First-principles data

## Ta2O5 (tantalum pentoxide) in Cmmm, No. 65, N_O (site 3 of 3), 1-in-20 replacement
r2SCAN+D3(BJ) results
total magnetic moment per cell: 1 μ_B
largest single-site spin moment (m_max): 0.588 μ_B